Formula; Space group; Case; experiment; Functional; Remark; Ionization potential [eV]
In2Ga3As5; C2; (100) surface, 18.5 Å film; -; PBE; -; 4.70
ordered Sr0.6Ca0.4O; C2/m, monoclinic; (010)-oriented surface, 7.0 Å film; -; PBE; -; 2.63
thallium pyrovanadate (Tl4V2O7); P-3m1, trigonal; (10-10)-oriented surface, 15.8 Å film; -; PBE; -; 5.75
W2S3Se; Pm; sheet, 2 layers; -; PBE; doubtful; 4.76
Ge3SSeTe; P3m1, trigonal; (11-20)-oriented surface, 6.0 Å film; -; PBEsol; -; 4.66
Sn2NBr; Pmn2_1, orthorhombic; 2D sheet, 2 layers; -; SCAN; -; 5.45
GaBNP; R3m, rhombohedral; (11-20)-oriented surface, 4.8 Å film; -; HSE06@PBE; -; 5.82
alpha-cristobalite SiO2; P41212; (001) surface, 7.0 Å film; SiO2 (amorphous): ionisation energy = 9.4 eV; HSE06@PBE; -; 9.45
Ge2NI; Pmn2_1, orthorhombic; 2D sheet, 1 layer; -; PBE; -; 4.98
ordered Sc0.75In0.25N; I4/mmm, tetragonal; (100)-oriented surface, 11.3 Å film; -; r2SCAN; -; 4.11
CrNbO4; I-4m2; (100) surface, 7.7 Å film; -; r2SCAN; -; 5.62
ordered InP0.5As0.5; R3m, rhombohedral; (11-20)-oriented surface, 10.6 Å film; -; r2SCAN+D4; -; 5.24
KMgAs; P6_3mc, hexagonal; (11-20)-oriented surface, 8.9 Å film; -; HSE06@PBE; -; 3.09
PbMgSe2; R-3m, rhombohedral; (11-20)-oriented surface, 8.1 Å film; -; PBEsol; -; 5.06
Al8Te4SeS3; -; 2D sheet; -; LDA; doubtful; 5.11
ordered CdI1.5Cl0.5; R-3m, rhombohedral; 2D sheet, 1 layer; -; MS2; -; 6.53
In4Te2SeS; Cm, monoclinic; 2D sheet, 2 layers; -; r2SCAN+D3(BJ); doubtful; 5.24
W2MoS4Se2; -; 2D sheet; -; PBEsol; doubtful; 5.83
Si2CN4; Aea2, orthorhombic; (100)-oriented surface, 8.3 Å film; -; PBE; -; 6.31
CsTlClI; P4mm, tetragonal; (110)-oriented surface, 13.7 Å film; -; LDA; -; 5.22
BiSbSeTe2; Pm, monoclinic; 2D sheet, 1 layer; -; PBE+D3(BJ); doubtful; 4.98
Sc2SeS2; -; 2D sheet; -; HSE06; -; 6.97
BiSb3Se6; -; neutral vacant Se site (VSe) (site 1 of 6) in a sheet, 20-atom cell; -; r2SCAN; -; 5.03
Na4SSe; P4/mmm; (101) surface, 11.5 Å film; -; AM05; -; 3.73